First-principles data

## bixbyite In2O3, Mo_In–Ga_In pair, charge +2, spin 1/2, on the In site with 6 O at a mean 2.19 Å and the In site with 6 O at a mean 2.19 Å, about C1 symmetry, nucleus: In with 6 O at 2.12 to 2.29 Å, 3.38 Å from the atom with the most spin
DD-PBE0 on HSE06 geometries results
e²Qq/h of ¹¹⁵In: 122 MHz
Voronoi spin population of the atom: 0.009 electrons

## hydroxylated (001) face of monoclinic-phase HfO2 bearing 7.6 bridging OH groups per square nanometer, surface O atom (bonded to 2 Hf, and to Si of the adsorbate; 0.7 Å below the adsorbate-free surface's top heavy atom; one of 2 alike) beside the adsorbed product of the step O-H* + Si2Cl6 → O-Si(SiCl3)Cl2* + HCl (SiCl3 = trichlorosilyl), coverage 0.95 per nm²
HSE06 ΔSCF on r2SCAN+rVV10 geometries results
remark: its lab check passed, but had no case like this; the product may have lower forms
BE(O 1s) relative to E_vac of the surface prior to adsorption (single-line experimental calibration): 535.54 eV
ΔBE(O 1s) vs. the substrate peak: 0.23 eV

## clean Ru(0001) surface, band of the skeletal bend at W bonded to five F and three Ru (mixed with the Ru-F stretch of F bonded to Ru and W; the higher in wavenumber of 2 such; one mode per cell) at the reacting site before the step WF5* → WF4* + F* (earlier: WF6 dissociates at its bond to F), 1.0 nm² cell
rev-vdW-DF2 results
remark: not checked against measurements
IR intensity per cell with the field normal to the surface: 0.0 km/mol

## H-covered GaN(0001), reaction SiH2Cl2(g) + H* → SiH2Cl* + HCl(g) (exchange with a surface group; the molecule's Cl atom bonds to the surface group's H atom, and the rest of the molecule stays on the surface) at a surface Ga atom, H on three top atoms in four, 1.05 nm² cell
transition-state theory on HSE06-D3(BJ)//r2SCAN+rVV10 results
remark: not checked against measurements; the products lie above the transition state
log10 of the gas-surface reaction rate in s⁻¹ per free site at a reactant gas pressure of 1 Torr and 700 °C: 1.4
log10 of the gas-surface reaction rate in s⁻¹ per free site at a reactant gas pressure of 1 Torr and 900 °C: 1.5
log10 of the gas-surface reaction rate in s⁻¹ per free site at a reactant gas pressure of 1 Torr and 1100 °C: 1.7
log₁₀ of the first-order rate constant for crossing the barrier from an intermediate, in s⁻¹, at 700 °C: 7.1
log₁₀ of the first-order rate constant for crossing the barrier from an intermediate, in s⁻¹, at 900 °C: 8.0
log₁₀ of the first-order rate constant for crossing the barrier from an intermediate, in s⁻¹, at 1100 °C: 8.7

## ordered Hf0.5Zr0.5O2 [Pc, No. 7], Y_Hf–Al_Hf pair, polar orthorhombic phase, Hf and Zr in alternate (001) planes, charge -2, atom: Al with 6 O at 1.90 to 2.05 Å, part of the defect
PBEsol ΔSCF on r2SCAN geometries results
remark: such values missed their lab check, which had only other elements
Al 2p binding energy minus that of aluminum substituting for hafnium in charge state -1: -0.23 eV

## amorphous Ga-Zn mixed oxide with a molar Ga-to-Zn ratio of 1:5, O atom (bonded to 4 Zn; 3.06 Å from the defect) at interstitial H (charge -1; as a hydroxyl; nearest metals Zn at 2.4 Å, Zn at 2.5 Å, Zn at 2.5 Å, Zn at 2.6 Å and Ga at 2.8 Å)
r²SCAN results
remark: such values missed their lab check; a learned potential made the glass; metals trap two of the electrons, and in HSE06 such forms are almost never as stable as charge +1; includes a lasting rearrangement of the glass
¹⁷O quadrupole coupling constant (C_Q): -0.76 MHz
quadrupole asymmetry parameter η: 0.68

## BN [F-43m, No. 216], v_N–C_N pair, charge +1, spin 1/2, about Cs symmetry, nucleus: B with 3 N at 1.48 to 1.49 Å, 2.92 Å from the atom with the most spin, mean of 2 alike
r2SCAN on HSE06 geometries results
¹¹B quadrupolar coupling constant CQ: 3.49 MHz
Voronoi spin population of the atom: 0.182 electrons

## zinc-blende GaAs, v_As–B_Ga pair, charge +1, Cs symmetry
r²SCAN results
mean bond length d_B–As from the defect B to its 3 nearest As atoms (64-atom host supercell, 1×1×1 k-mesh): 2.057 Å
total spin magnetic moment: 0 Bohr magnetons

## one Pt atom adsorbed on Si(111) with each topmost Si atom capped by a single F
rev-vdW-DF2 results
remark: the same calculation in r2SCAN+rVV10 missed its lab check on metal adatoms; the adatom is metastable, as it's lower once it enters or rearranges the surface; it lies within the top layers, so is no ordinary adatom; an idealized termination
adatom adsorption energy E_ads (gas-phase atom as zero, negative if bound): -4.677 eV

## V_O + H near the interface of a-HfO2 on a-InGaZnO4, 1.1 Å into the amorphous HfO2 from interface 1
r²SCAN results
remark: one site in one model; the defect moves or rebonds away from this site; a lower state of another sort isn't counted; a lower structure may be missing; the passivant doesn't stay bonded at the defect; includes a wider rearrangement of the stack; not checked against measurements
passivation energy with respect to molecular H2 for EF at midgap of amorphous InGaZnO4 (exothermic < 0): -1.80 eV

## O interstitial near the m-HfO2(001)/a-SiO2 interface, 5.1 Å into the monoclinic HfO2 from interface 2, bonded to 3 Hf + 1 O at charge +2, bonded to 3 Hf at charge -2
HSE06 results
remark: one site in one model; the defect moves or rebonds away from this site; this method missed its lab check
Fermi-contact term A_iso for O-17, atom of highest spin density, q = -1: -63.3 MHz

## abstraction TaF5(g) + GeH3(g) → TaF4(g) + GeH3F(g)
CCSD(T)//ωB97X-D3(BJ) results
remark: the same calculation in ωB97M-V missed its lab check on activation energies; the saddle lies below the separated products; strong spin-orbit coupling is left out; its basis overbinds saddles with such heavy atoms, so the barrier is probably too low
doublet TS enthalpy relative to isolated reactants (T = 298 K): 47.1 kJ mol⁻¹